Calculations on a Si interstitial in monoclinic As2Te3 with hybrid DFT (HSE06) (remark: a lower state may be missing; the guest may have taken a host atom's site; spin-orbit coupling matters here, and is left out; this method missed its lab check) yield a transition level above valence band (+2/0) of 0.59 eV and a transition level below conduction band (+2/0) of 0.14 eV.
Calculations on vanadium on Mo's site beside O on Te's site in free-standing monolayer 2H-MoTe2 with dielectric-dependent range-separated hybrid r2SCAN (remark: a charge is only barely stable; such values missed their lab check) yield a transition level above valence band (+1/0) of 0.08 eV, a transition level below conduction band (+1/0) of 1.82 eV and a transition level relative to the vacuum level (+1/0) of -5.32 eV.
Calculations on a substitutional Sb impurity at the Al site in rhombohedral LaAlO3 (R-3c, #167) (lowest formation energy configuration for each q) with DD-r2SCAN (remark: not checked against measurements) yield a transition level above valence band (+2/0) of 5.14 eV.
Calculations on a substitutional Ta impurity at the Al site in alpha-Al2O3 (total spin moment of 1 μB in the -3 charge state and 0 μB in the -4 charge state, with a metastable structure in the -3 charge state) with HISS (remark: one charge is never the lowest (negative U); an unsure charge correction; this method missed its lab check) yield a transition level above valence band (-3/-4) of 7.75 eV and a transition level below conduction band (-3/-4) of 1.69 eV.
Calculations on a substitutional Ge impurity at the Sb site in Al2SbAs (P-4m2, #115) (atomically ordered alloy) with r2SCAN+rVV10 with HSE06 band edges (remark: not converged with the cell's size; spin-orbit coupling matters here, and is left out; this method missed its lab check) yield a transition level above valence band (0/-1) of 0.34 eV and a transition level below conduction band (0/-1) of 0.99 eV.
Calculations on an extra Ru atom in amorphous TiSi2O6 (mean over cells' lowest sites) with r2SCAN+rVV10 on r2SCAN geometries (remark: not checked against measurements; a learned potential made the glass; charge or spin leaves the guest in some cells) yield a transition level above valence band (+2/+1) of 2.27 eV and a transition level above valence band (+1/0) of 2.75 eV.
With DFT (r2SCAN), we obtain for a substitutional Ta impurity at the Al site in AlN (net magnetization 0 μB (q = +2), 1 μB (q = +1)) (remark: this method missed its lab check) a transition level above valence band (+2/+1) of 2.85 eV and a transition level below conduction band (+2/+1) of 2.05 eV.
Calculations on a Ni interstitial in rutile MgF2 (P42/mnm, #136) with G0W0 from r2SCAN + r2SCAN relaxation energies (remark: a lower state may be missing; less sure for a partly filled d or f shell; the host's gap may be too narrow; not converged with the cell's size; not checked against measurements) yield a transition level above valence band (+1/0) of 9.41 eV and a transition level above valence band (0/-1) of 11.32 eV.
With r2SCAN+rVV10 with HSE06 band edges, we obtain for a substitutional Rh impurity at the Cd site in Mg3CdTe4 (P-43m, #215) (atomically ordered alloy) (remark: spin-orbit coupling matters here, and is left out; less sure for a partly filled d or f shell; a charge may not be stable; the host's gap may be too narrow) a transition level above valence band (+2/+1) of 0.10 eV and a transition level below conduction band (+2/+1) of 2.65 eV.
With r2SCAN with HSE06 band edges, we obtain for Pt on Ta's site in Aurivillius-phase SrBi2Ta2O9 (Cmc21) (remark: spin-orbit coupling matters here, and is left out; less sure for a partly filled d or f shell; the carriers may be the host's own; a charge may not be stable; the host's gap is unsure) a transition level above valence band (+4/+1) of 0.63 eV and a transition level below conduction band (+4/+1) of 3.13 eV.
With hybrid DFT (HSE06), we obtain for a substitutional Si impurity at the O site in rutile SnO2 (remark: an unsure finite-size correction; the host's gap may be too narrow) a transition level above valence band (+6/+4) of 1.35 eV and a transition level below conduction band (+6/+4) of 1.51 eV.
With hybrid DFT (HSE06), we obtain for a N vacancy in hexagonal BN (net magnetization 1 μB (q = 0), 0 μB (q = -1)) a transition level above valence band (0/-1) of 4.28 eV and a transition level below conduction band (0/-1) of 1.26 eV.
Calculations on a substitutional Te impurity at the O site in ZnO (total spin moment of 0 μB in the +4 charge state and 1 μB in the +3 charge state, with a metastable structure in the +3 charge state) with DFT (r2SCAN) (remark: the same atoms are lower as another defect; one charge is never the lowest (negative U); an unsure charge correction; one charge would lose its carrier to a band; this method missed its lab check) yield a transition level above valence band (+4/+3) of -0.60 eV and a transition level below conduction band (+4/+3) of 1.86 eV.
With DD-RSH-CAM, we obtain for an Ag interstitial in α-Ga2O3 (R-3c, #167) (remark: a lower state may be missing; less sure for a partly filled d or f shell; the carriers may be the host's own; a charge may not be stable; the host's gap may be too wide; this method missed its lab check) a transition level above valence band (+4/+3) of 0.96 eV and a transition level below conduction band (+4/+3) of 4.93 eV.
Calculations on P on Mo's site in free-standing monolayer 2H-MoS2 with dielectric-dependent range-separated hybrid r2SCAN (remark: such values missed their lab check) yield a transition level above valence band (+1/0) of 0.61 eV, a transition level below conduction band (+1/0) of 2.14 eV, a transition level relative to the vacuum level (+1/0) of -6.05 eV, a transition level above valence band (0/-1) of 1.52 eV, a transition level below conduction band (0/-1) of 1.23 eV and a transition level relative to the vacuum level (0/-1) of -5.14 eV.
Calculations on a substitutional Ag impurity at the Y site in trigonal YOF with r2SCAN with HSE06 band edges (remark: less sure for a partly filled d or f shell; the carriers may be the host's own; a charge may not be stable; the host's gap may be too narrow) yield a transition level above valence band (+2/0) of 1.11 eV and a transition level below conduction band (+2/0) of 5.53 eV.
With r2SCAN+rVV10 with HSE06 band edges, we obtain for a Pt interstitial in Ge4Se3S (P-1, #2) (atomically ordered alloy) (remark: a lower state may be missing; spin-orbit coupling matters here, and is left out; less sure for a partly filled d or f shell; a charge may not be stable) a transition level above valence band (+2/0) of 0.18 eV and a transition level below conduction band (+2/0) of 1.27 eV.
Calculations on Ge on Ga's site next to interstitial N in wurtzite GaN (P63mc) (net spin 2 μB at charge +2 and 1 μB at charge +1) with HISS (remark: the pair isn't bound at some charges; this method missed its lab check) yield a transition level above valence band (+2/+1) of 1.50 eV and a transition level below conduction band (+2/+1) of 2.56 eV.
With DFT (r2SCAN), we obtain for interstitial Zr in amorphous HfO2 (cell average, taking the minimum-energy configuration from each cell) (remark: not checked against measurements; a learned potential made the glass; charge or spin leaves the guest in some cells) a transition level above valence band (+4/+3) of 3.20 eV and a transition level above valence band (+1/0) of 3.87 eV.
Calculations on Fe on Ge's site in rutile GeO2 (P42/mnm) (in its lowest form at each charge) with DFT (r2SCAN) (remark: not checked against measurements) yield a transition level above valence band (0/-1) of 1.26 eV, a pressure coefficient of the transition level's height above the valence band (0/-1) of 40 meV/GPa and a pressure coefficient of the transition level's depth below the conduction band (0/-1) of 11 meV/GPa.
Calculations on N on O's site next to Si on Zr's site in monoclinic ZrO2 (P21/c) (in its lowest form at each charge) with DFT (r2SCAN) (remark: its two charges lie on unlike sites or axes; not checked against measurements) yield a transition level above valence band (+2/-1) of 1.49 eV, a pressure coefficient of the transition level's height above the valence band (+2/-1) of 9 meV/GPa and a pressure coefficient of the transition level's depth below the conduction band (+2/-1) of -8 meV/GPa.
Calculations on Bi on Y's site in YAl3N4 (Cm) (an ordered alloy) with r2SCAN with HSE06 band edges (remark: spin-orbit coupling matters here, and is left out; a charge may not be stable; the host's gap may be too narrow) yield a transition level above valence band (0/-1) of 3.69 eV and a transition level below conduction band (0/-1) of 0.02 eV.
Calculations on a substitutional Ir impurity at the B site in Al7BN8 (Cm, #8) (atomically ordered alloy) with DD-RSH-CAM (remark: spin-orbit coupling matters here, and is left out; less sure for a partly filled d or f shell) yield a transition level above valence band (-1/-2) of 4.50 eV, a transition level below conduction band (-1/-2) of 1.40 eV, a transition level above valence band (-2/-3) of 5.12 eV and a transition level below conduction band (-2/-3) of 0.77 eV.
With r2SCAN with HSE06 band edges, we obtain for a substitutional Ru impurity at the Ti site in rhombohedral BaTiO3 (remark: less sure for a partly filled d or f shell; a charge may not be stable; the host's gap is unsure) a transition level above valence band (0/-1) of 2.50 eV, a transition level below conduction band (0/-1) of 1.46 eV, a transition level above valence band (-1/-2) of 2.67 eV and a transition level below conduction band (-1/-2) of 1.29 eV.
Calculations on Mn on Zr's site in Pb2ZrTiO6 (R3m) with r2SCAN with HSE06 band edges (remark: not converged with the cell's size; less sure for a partly filled d or f shell; the host's gap is unsure; this method missed its lab check) yield a transition level above valence band (+2/0) of 0.38 eV and a transition level below conduction band (+2/0) of 3.50 eV.
Calculations on the Si-Mg pair (Si_N–Mg_Si) in β-Si3N4 (at the N site with 3 Si neighbors (average distance 1.73 Å), spin moment 0 μB in the +1 charge state and 1 μB in the 0 charge state) with DFT (r2SCAN) (remark: this method missed its lab check) yield a transition level above valence band (+1/0) of 2.40 eV and a transition level below conduction band (+1/0) of 2.59 eV.
Calculations on a substitutional Ni impurity at the Zn site in Zn4SeS3 (P-43m, #215) (atomically ordered alloy) with DD-RSH-CAM (remark: less sure for a partly filled d or f shell; a charge may not be stable; this method missed its lab check) yield a transition level above valence band (0/-1) of 3.69 eV and a transition level below conduction band (0/-1) of 0.01 eV.
With HISS, we obtain for Tc at a substitutional site in diamond (C) (net magnetization 2 μB (q = +1), 1 μB (q = 0)) (remark: this method missed its lab check) a transition level above valence band (+1/0) of 1.55 eV and a transition level below conduction band (+1/0) of 4.46 eV.
Calculations on a substitutional Re impurity at the Al site in GaAl7N8 (Cm, #8) (atomically ordered alloy, substitution at the 4b Wyckoff site, 4 neighbouring N atoms, average site–N distance 1.89 Å) with DD-RSH-CAM (remark: spin-orbit coupling matters here, and is left out; less sure for a partly filled d or f shell; a charge may not be stable) yield a transition level above valence band (-1/-2) of 5.93 eV and a transition level below conduction band (-1/-2) of 0.06 eV.
Calculations on a Pt interstitial in InAl3As4 (P-43m, #215) (atomically ordered alloy) with G0W0 from r2SCAN + r2SCAN relaxation energies (remark: a lower state may be missing; spin-orbit coupling matters here, and is left out; less sure for a partly filled d or f shell; a charge may not be stable; not converged with the cell's size; not checked against measurements) yield a transition level above valence band (+2/+1) of 0.09 eV and a transition level above valence band (0/-1) of 2.21 eV.
Calculations on the W-Si pair (W_Hf–Si_Hf) in m-HfO2 (lowest formation energy configuration for each q) with DFT (r2SCAN) (remark: its two charges lie on unlike sites or axes; not checked against measurements) yield a transition level above valence band (+1/0) of 3.17 eV, a pressure coefficient of the transition level's height above the valence band (+1/0) of 12 meV/GPa and a pressure coefficient of the transition level's depth below the conduction band (+1/0) of -7 meV/GPa.
Calculations on B on O's site in B-Ta2O5 (C2/c) (on the 8f site with 2 Ta neighbours at a mean 1.92 Å) with r2SCAN with HSE06 band edges + a polaron self-interaction correction (remark: a charge may not be stable; the host's gap is unsure) yield a transition level above valence band (0/-1) of 4.09 eV and a transition level below conduction band (0/-1) of 0.65 eV.